First-principles data

Within r²SCAN ΔSCF on r²SCAN+rVV10 geometries, a C atom (in C8H25N4Zr; bonded to 3 H and N; one of 8 alike) of reacted Zr(NMe2)4 (turned into C8H25N4Zr (with H from the slab, on Hf and O)) on non-crystalline HfO₂ carrying 6.7 OH per nm² of surface (at a coverage of 0.84/nm²) (remark: not checked against measurements; one small patch, and a learned potential made the glass; other products may be lower) is found to have a carbon 1s core-level binding-energy shift relative to gas-phase TDMAZ C bonded to 3 H and N, averaged over 8 atoms of -0.49 eV, an initial-state part of the C 1s shift (relative to C bonded to 3 H and N in gaseous Zr(NMe2)4, a mean over 8 such atoms) of 0.36 eV and a core-hole screening (final-state) term of the C 1s binding energy shift w.r.t. C with 3 H and one N neighbors in gas-phase TDMAZ, a mean over 8 such atoms of -0.85 eV. A C atom (bonded to 3 H and Si; one of 3 alike) of intact adsorbed SiMe3(OH) on Ru(0001)-(2×2) with 0.25 ML of O in hcp sites (at a coverage of 0.99/nm²) was studied in r²SCAN ΔSCF on r²SCAN+rVV10 geometries (remark: not checked against measurements; the hole is probably overscreened in this small cell), where its core-level C 1s binding-energy shift (relative to C bonded to 3 H and Si in gaseous SiMe3(OH), after adding the adsorbate-free surface's work function) equals -0.63 eV and its final-state (screening) part of the C 1s shift (relative to C bonded to 3 H and Si in gaseous SiMe3(OH), after adding the adsorbate-free surface's work function) equals -1.69 eV. Within HSE06 ΔSCF on r²SCAN+rVV10 geometries, a C atom (in C2H2; bonded to H and C, and to Si of the surface; one of 2 alike) of reacted C2H2 (inserted into a surface Si-Si bond) on Si(100)-(2×1), with one OH and one H on each dimer, and every OH on the same side of the row (coverage 0.85 per nm²) (remark: not checked against measurements; the surface is metastable, as it has a lower form; other products may be lower; less sure, as electrons probably drifted into a level that the hole pulls down) is found to have a C 1s binding energy shift relative to the C atom bonded to H and C in gas-phase C₂H₂ of -3.11 eV. Within HSE06 ΔSCF on r²SCAN+rVV10 geometries, a C atom (bonded to 3 H and C; 1.6 Å above the adsorbate-free surface's top heavy atom) of intact adsorbed AlEt3 on (0001)-oriented β-Si₃N₄ with 6.0 F per nm² and 6.0 NH per nm² (at a coverage of 0.67/nm²) (remark: not checked against measurements; at best metastable, as a reacted form is lower) is found to have a C 1s core-level shift with respect to C bound to 3 H and one C in gas-phase triethylaluminum of -0.98 eV.